DFT results

We ran (RPA+rSE)@PBEsol//r²SCAN+rVV10 on the reaction 1/2 H2(g) → H(surface) on 4H-SiC(000-1) with one H on each top C atom, after adsorbing 4.1 H per nm² (0.98 nm² cell) (remark: r2SCAN+rVV10 missed its lab check on metals; a rebuilt layer, which a real surface needn't reach; on the hexagonally stacked one of this polytype's two terraces) and found that its mean energy of reaction for building up this coverage from zero is 0.37 eV.

When the reaction HCl(g) → Cl(surface) + 1/2 H2(g) on initially clean InP(110) after adsorption of 1.4 Cl atoms per nm² (1.47 nm² cell) is calculated with HSE06//r²SCAN+rVV10 (remark: r2SCAN+rVV10 missed its lab check on metals; a rebuilt layer, which a real surface needn't reach), the mean energy of reaction for building up this coverage from zero is -0.58 eV.

When the reaction O(surface) + 2 HF(g) → 2 F(surface) + H2O(g) on rearranged form of fluorinated α-Al2O3(1-102), with terminal F and bridging F, after replacing 4.9 O per nm² by 2 F each (1.22 nm² cell) is calculated with rev-vdW-DF2//r²SCAN+rVV10 (remark: not checked against measurements; a rebuilt layer, which a real surface needn't reach), the mean energy of reaction for building up this coverage from zero is -1.50 eV and the mean energy of reaction for raising the coverage from 3.3 per nm² to this value is -1.45 eV.

When the reaction N(surface) + 3 HF(g) → 3 F(surface) + NH3(g) on AlN(0001), with three F for every four top Al atoms, after replacing 4.0 N per nm² by 3 F each (1.00 nm² cell) is calculated with r²SCAN+rVV10 (remark: not checked against measurements; a rebuilt layer, which a real surface needn't reach; the polar slab has an unscreened field), the mean energy of reaction for building up this coverage from zero is -4.71 eV and the mean energy of reaction for raising the coverage from 3.0 per nm² to this value is -4.35 eV.

We ran r²SCAN+rVV10 on the reaction OH(surface) + 1/2 Br2(g) → Br(surface) + 1/2 O2(g) + 1/2 H2(g) on hydroxylated, reconstructed tetragonal SrTiO3(001) with a SrO termination, twofold Sr-bridging OH and lattice OH, following replacement of 0.8 OH per nm² by Br (1.21 nm² cell) (remark: not checked against measurements) and found that its mean energy of reaction for building up this coverage from zero is 0.69 eV.

We ran r²SCAN+rVV10 on the reaction H2S(g) → S(surface) + H2(g) on initially clean Nb(110) after adsorption of 19.6 S atoms per nm² (0.92 nm² cell) (remark: this method missed its lab check; a rebuilt layer, which a real surface needn't reach) and found that its mean energy of reaction for building up this coverage from zero is -2.51 eV.

When the reaction H(g) → H(surface) on initially clean Ir(111) after adsorption of 15.7 H atoms per nm² (0.76 nm² cell) is calculated with rev-vdW-DF2//r²SCAN+rVV10 (remark: r2SCAN+rVV10 missed its lab check), the mean energy of reaction for building up this coverage from zero is -2.88 eV.

We ran RPBE//r²SCAN+rVV10 on the reaction N(surface) + 3 HF(g) → 3 F(surface) + NH3(g) on GaN(10-10), initially unterminated, after 3.0 N/nm² were exchanged for 3 F each (0.99 nm² cell) (remark: not checked against measurements) and found that its mean energy of reaction for building up this coverage from zero is -2.98 eV and its mean energy of reaction for raising the coverage from 2.0 per nm² to this value is -2.33 eV.

We ran HSE06//r²SCAN+rVV10 on the reaction HCl(g) → HCl(surface, split or whole) on HCl/hydroxylated Y2O3(111) (bixbyite, 2.1 HCl per nm² adsorbed on a surface with 3.1 bridging OH per nm²) (1.94 nm² cell) (remark: not checked against measurements; a rebuilt layer, which a real surface needn't reach) and found that its mean energy of reaction for building up this coverage from zero is -2.27 eV and its mean energy of reaction for raising the coverage from 1.0 per nm² to this value is -2.10 eV.

We ran HSE06//r²SCAN+rVV10 on the reaction 1/2 H2(g) → H(surface) on reconstructed clean β-Si3N4(0001) surface after adsorption of 12.0 H/nm² (1.50 nm² cell) (remark: not checked against measurements; a rebuilt layer, which a real surface needn't reach; its edge-sharing tetrahedra may be unusually reactive) and found that its mean energy of reaction for building up this coverage from zero is -1.28 eV and its mean energy of reaction for raising the coverage from 9.3 per nm² to this value is -1.33 eV.

We ran HSE06//r²SCAN+rVV10 on the reaction HCl(g) → Cl(surface) + 1/2 H2(g) on initially clean GaAs(110) after adsorption of 13.3 Cl atoms per nm² (1.35 nm² cell) (remark: r2SCAN+rVV10 missed its lab check on metals; a rebuilt layer, which a real surface needn't reach) and found that its mean energy of reaction for building up this coverage from zero is -0.46 eV.

We ran r²SCAN+rVV10 on the reaction F(g) → F(surface) on initially clean Au(111) after adsorption of 13.7 F atoms per nm² (0.87 nm² cell) (remark: this method missed its lab check; a rebuilt layer, which a real surface needn't reach) and found that its mean energy of reaction for building up this coverage from zero is -2.64 eV.

We ran rev-vdW-DF2//r²SCAN+rVV10 on the reaction HCl(g) → Cl(surface) + 1/2 H2(g) on bare 2×1-reconstructed diamond(100), dimers symmetric, following chlorine adsorption to 2.0 × 10¹⁴ cm⁻² (1.01 nm² cell) (remark: r2SCAN+rVV10 missed its lab check on metals; r2SCAN+rVV10's magnetism here may be an artefact) and found that its mean energy of reaction for building up this coverage from zero is -1.27 eV.

When the reaction Br(surface) + HF(g) → F(surface) + HBr(g) on Si(100)-(2×1):Br (one Br on each dimer atom) with 0.8 Br per nm² replaced by F (1.18 nm² cell) is calculated with rev-vdW-DF2//r²SCAN+rVV10 (remark: r2SCAN+rVV10 missed its lab check on metals), the mean energy of reaction for building up this coverage from zero is -0.14 eV.

We ran RPBE//r²SCAN+rVV10 on the reaction O(surface) + F2(g) → 2 F(surface) + 1/2 O2(g) on anatase-phase TiO2(001) slab, bare at the start, after O → 2 F replacement at 5.5 O sites per nm² (1.28 nm² cell) (remark: not checked against measurements; the starting surface has a lower form) and found that its mean energy of reaction for building up this coverage from zero is -4.53 eV.

We ran rev-vdW-DF2//r²SCAN+rVV10 on the reaction N(surface) + 3/2 F2(g) → 3 F(surface) + 1/2 N2(g) on ZrN(100), initially unterminated, after 7.2 N/nm² were exchanged for 3 F each (0.84 nm² cell) (remark: not checked against measurements; a rebuilt layer, which a real surface needn't reach) and found that its mean energy of reaction for building up this coverage from zero is -10.80 eV.